DFT results

Task: estimate the r²SCAN ΔSCF on r²SCAN+rVV10 geometries result for a surface Pt atom (bonded to 9 Pt, and to Cl of the adsorbate; level with the adsorbate-free surface's top heavy atom; one of 5 alike) beside the adsorbed product of the step MoOCl4 → MoOCl3* + Cl* on clean Pt(111) (adsorbed at a surface density of 0.94 × 10¹⁴ per cm²) (remark: its lab check passed, but had no case like this; the program warned about the relaxation's electronic state; the product may have lower forms).
Answer: binding energy of the Pt 4f7/2 photoemission line (zero at the Fermi level, calibrated using one measured line) 70.97 eV, Pt 4f7/2 BE shift from the substrate signal -0.09 eV, Pt 4f7/2 initial-state shift vs. the substrate line -0.19 eV and Pt 4f7/2 core-level shift from the substrate line (final-state part only) 0.10 eV